Calculated properties

CoNi3 (P-6m2); LDA (remark: doubtful: the average over energy may be far from the value at the Fermi level itself, and can even change the other way); near-Fermi-level density of states (DOS, window half-width ≈ 0.2 eV): 1.360 states/eV per atom
WPdNi2Ge2 (P4mm); MACE-MPA-0 (machine-learned potential); enthalpy of formation: -0.12 eV atom⁻¹
EuAg4Sn (F-43m); PET-OMat-S (machine-learned potential); minimum optical phonon frequency ω_min at the Γ point (imaginary modes negative): 42.70 1/cm
Magnéli phase V9O17, +1.5% biaxial strain in the (001) plane; r²SCAN (remark: doubtful: the cells may differ in a second way, such as a distortion that only some of them made, so their differences needn't come from the stated change); near-Fermi-level density of states (DOS, window half-width ≈ 0.4 eV): 0.403 states/eV per atom; maximum spin magnetic moment on a single atom: 1.265 Bohr magnetons; strain energy E_s: 5.560 meV/atom